We ran r2SCAN+rVV10 on a rearranged form of bare β-Si3N4(0001), after adsorbing 9.3 H per nm² (1.50 nm² cell) (remark: a rebuilt layer, which a real surface needn't reach; from a provisional projection) and found that its average Si-N back-bond ICOHP before surface modification (bonds that stay intact, surface Si that receives 1 added H) is -8.58 eV and its back-bond strength as mean ICOHP after modification, intact Si–N bonds of surface Si bonded to 1 added H is -7.84 eV.

When the Si_Al-Ga_Al associate in alpha-Al2O3 (charge 0, spin 1/2, about C3 symmetry, nucleus: Al with 6 O at 1.83 to 2.00 Å, 3.77 Å from the atom with the most spin, mean of 3 alike) is calculated with DFT-HSE06 (remark: this charge is never the stable one; the isotropic part lacks core polarization), the smallest-magnitude principal value of the ²⁷Al hyperfine tensor is 6.17 MHz, the ²⁷Al principal hyperfine constant A_ii (middle in magnitude) is 6.59 MHz and the aluminum-27 A-tensor principal value with the largest magnitude is 7.43 MHz.

When the aqueous cleavage of the Si-O bond of Si(OH)2-O in the ring Si(OH)2O(SiH2O)4 (a cluster model of SiO2) by HF with HCl (3 further explicit waters, etchant at 1 mol/L, its parts already together, associative path) is calculated with ωB97M-V/SMD//B3LYP-D4 (remark: this method missed its lab check), the E_elec(RC) rel. to isolated reactants is -53.6 kJ/mol, the ΔE_el(separated reactants → TS1, Si–F formation + H transfer) is -20.8 kJ/mol, the electronic energy of intermediate 1 (adduct) referenced to the infinitely separated reactants is -40.7 kJ/mol, the electronic energy of the second transition state (hydrogen transfer) with respect to the isolated reactants is -35.9 kJ/mol, the electronic energy of the second intermediate (adduct) relative to the isolated reactants is -41.7 kJ/mol and the relative electronic energy of TS3 (Si-O scission, separated reactants set to zero) is -36.6 kJ/mol.

We ran rev-vdW-DF2 on gaseous Ru(C6H8)(C6H6) (C6H8 has SMILES C1=CCCC=C1) (from the P212121 crystal, 4 f.u. per primitive cell) and found that its lowest harmonic vibrational frequency is 14 cm-1.

When substitutionally S-doped InAlP2 (P-4m2, 1.56% of P sites, 3.4×10²⁰ cm⁻³) (long-range-ordered alloy, regularly spaced neutral dopants, constrained to the pristine r2SCAN cell, no SO coupling) is calculated with LAK on r2SCAN geometries (remark: not checked against measurements), the zone-folding-corrected Fermi velocity ratio v_F(doped)/v_F(undoped band) is 0.98, the spectral weight of the band crossing E_F after unfolding is 86 %, the S band character at E_F is 3.6 % and the Fermi-surface band character from the original atom on the dopant site, before substitution is 0.6 %.

We ran HSE06 on r2SCAN geometries on an In atom (bonded to 6 O at 2.09 to 2.24 Å) in a-In-Ga-O (cation ratio In:Ga = 1:1) (defect-free, melt-quenched sample 5) (remark: such values missed their lab check, which had only other elements; a learned potential made the glass) and found that its C_Q(¹¹⁵In) is -173 MHz.

When the band of the antisymmetric Mo-O stretch of O bonded to Ga and Mo (mixed with the Ga-O stretch of O bonded to Ga and Mo; one mode per cell) at the reacting site after the step MoO2Cl2 → MoO2Cl* + Cl* on bare beta-Ga2O3 (010) (1.4 nm² supercell) is calculated with DFT-PBEsol (remark: not checked against measurements; other bonds also changed, which the equation doesn't show; the product may have lower forms; rough, from few k-points), the I_IR per cell (in-plane, x + y) is 1200 km/mol.

We ran optB86b-vdW on r2SCAN geometries on Cd diffusing by the vacancy mechanism in tetragonal NbAl3 (space group I4/mmm, #139) (on the Al sublattice, in a pair with one Al vacancy) (remark: not checked against measurements) and found that its E_b(solute–vacancy), with E_b > 0 for attraction is -0.07 eV.